formula  space group  case  theory  result
BaIrO5  P-1  Ni substituting for Ir, 1 in 4  PBEsol  substitution energy E$_{sub}$ 3.8 eV
BaLaSb  I4/mmm  -  r²SCAN  lattice constant a 5.002 angstrom; unit cell dimension c 18.54 angstrom